With DFT-PBEsol, we obtain for the (100) surface of Ga3Al2P3As2 [Imm2] (5.9 Å film) an average distance from each atom to its closest neighbor of 2.369 angstrom, a slab thickness d between the centres of the outermost atoms of 4.469 angstrom and a shortest interatomic contact of 2.334 angstrom. Calculations on a 2D form of AlIn5TeSe3S2 with DFT (LDA) (remark: doubtful: it includes the strain energy of another functional's geometry) yield a mixing enthalpy ΔH_mix with respect to In6TeSe3S2 and Al6TeSe3S2 in the same 2D structure of -9.637 meV atom⁻¹. With DFT-PBEsol, we obtain for Bi substituting for Ta in TaMo3N4 [P-6m2] (1 in 4) an electronic DOS in a window of about ±0.4 eV centered on the Fermi energy of 0.385 states/eV per atom. Calculations on InLiO [P4/mmm, no. 123] with DFT-r2SCAN yield an electronic DOS in a window of about ±0.4 eV centered on the Fermi energy of 0.140 states/eV per atom.